crystal	method	remark	result
Fm-3m Au(111) on P-6m2 GaSe(0001)	r²SCAN+rVV10	this method failed a lab check: work of separation	separation work 0.493 J m⁻²
P63/mmc LaSeF(10-10) on F-43m SiGe(110)	r²SCAN+rVV10	-	separation work 0.661 J m⁻²; shortest distance across the interface 1.70 Å; interface dipole (ID) -0.970 eV
H-phase Ti2AlN(0001) on top of trigonal La2O3(0001)	r²SCAN+rVV10	this method failed a lab check: work of separation	separation work 2.24 J m⁻²
tetragonal SnF4(001) on top of cubic CdTe(100)	r²SCAN+rVV10	-	separation work 0.203 J m⁻²; shortest distance across the interface 2.60 Å; interface dipole (ID) 1.45 eV
tetragonal BiOI(001) on top of PbFCl-type LaSF(001)	r²SCAN+rVV10	-	separation work 0.451 J m⁻²; shortest distance across the interface 3.55 Å; interface dipole (ID) -0.649 eV
cubic CaS(100) on top of defect chalcopyrite ZnIn2Se4(001), coincidence cell 2	r²SCAN+rVV10	-	separation work 0.818 J m⁻²; shortest distance across the interface 2.65 Å; interface dipole (ID) -1.12 eV
cubic Ca(111) on top of cubic ZrN(100)	r²SCAN+rVV10	-	separation work 1.30 J m⁻²; shortest distance across the interface 2.56 Å; contact potential V_c 1.06 eV
hexagonal CdSe(11-20) on top of trirutile MgSb2O6(001)	r²SCAN+rVV10	-	separation work 1.02 J m⁻²; shortest distance across the interface 2.14 Å; interface dipole (ID) -0.405 eV
cubic GaAs(111)A on top of monoclinic Zn3Mo2O9(001), coincidence cell 2	r²SCAN+rVV10	-	separation work 0.702 J m⁻²; shortest distance across the interface 2.02 Å; interface dipole (ID) 0.0101 eV
B1 LiH(100) on top of tetragonal BaTiO3(100)	r²SCAN+rVV10	-	separation work 1.54 J m⁻²; shortest distance across the interface 1.95 Å; interface dipole (ID) -0.426 eV
W(110) on TaN-ended TaN(11−21) (ε-TaN structure)	r²SCAN+rVV10	-	ideal work of separation (W_sep) 3.61 J m⁻²; adhesion work (no more than twice the surface energy of the metal) 3.61 J m⁻²; wetting angle θ 94.5 deg; interfacial separation 2.02 Å
NaCl-type NaI(110) on top of tetragonal AlGaAs2(112) [zincblende (110)]	r²SCAN+rVV10	-	separation work 0.307 J m⁻²; shortest distance across the interface 2.79 Å; interface dipole (ID) -0.837 eV
Fm-3m Ag(110) on Pm-3m Ca3SnO(110)	r²SCAN+rVV10	this method failed a lab check: work of separation	separation work 1.52 J m⁻²
Pnma Cr3C2(001) on Pnma SrSnO3(001), fit 2	r²SCAN+rVV10	this method failed a lab check: work of separation	separation work 3.05 J m⁻²
tetragonal MoSi2(001) on top of antifluorite K2Te(110)	r²SCAN+rVV10	this method failed a lab check: work of separation	separation work 0.590 J m⁻²
cubic KCl(100) on top of half-Heusler YNiSb(100)	r²SCAN+rVV10	-	separation work 0.705 J m⁻²; shortest distance across the interface 2.71 Å; interface dipole (ID) -2.38 eV
rhombohedral Ga2O3(0001) on top of tetragonal Ca2ZnN2(001)	r²SCAN+rVV10	-	separation work 1.84 J m⁻²; shortest distance across the interface 1.87 Å; interface dipole (ID) 1.11 eV
cubic CaS(100) on top of cubic Mg2Sn(110), coincidence cell 2	r²SCAN+rVV10	-	separation work 0.399 J m⁻²; shortest distance across the interface 2.69 Å; interface dipole (ID) -1.39 eV
TiAl3-type NbGa3(112) on top of hexagonal GaN(11-20)	r²SCAN+rVV10	this method failed a lab check: work of separation	separation work 2.14 J m⁻²
hexagonal Nb2GaC(0001) on top of hexagonal BN(0001)	r²SCAN+rVV10	this method failed a lab check: work of separation	separation work 0.999 J m⁻²
Fm-3m CaSe(100) on Pnnm RuSb2(101)	r²SCAN+rVV10	-	separation work 0.661 J m⁻²; shortest distance across the interface 2.79 Å; interface dipole (ID) -1.35 eV
orthorhombic Cu3Ge(001) on top of fcc Cu(100), coincidence cell 2	r²SCAN+rVV10	-	separation work 2.90 J m⁻²; shortest distance across the interface 2.41 Å; contact potential V_c 0.0901 eV
face-centered cubic Pt(111) on top of monoclinic Nb2O5(100)	r²SCAN+rVV10	this method failed a lab check: work of separation	separation work 1.25 J m⁻²
cubic HfO2(111) on top of cubic ZrO2(111)	r²SCAN+rVV10	-	separation work 2.68 J m⁻²; shortest distance across the interface 2.17 Å; interface dipole (ID) 0.209 eV